Simulation summary

| formula | symmetry | system | functional | valence band maximum below the vacuum level [eV] |
|---|---|---|---|---|
| NaO | P63/mmc | (11-20) surface, 5.5 Å film | HISS | 4.76 |